Simulation summary

| crystal | system | theory | avg. NN distance rNN [Å] | thickness d from the bottommost to the topmost atom [Å] | nearest-neighbour distance from a substitution site to the rest of the slab [Å] |
|---|---|---|---|---|---|
| SrO | slab model of the (001) surface, ≈13 Å thick, Sr → Cd substitution at the outermost Sr sites | GGA-PBEsol | 2.409 | 10.00 | 2.339 |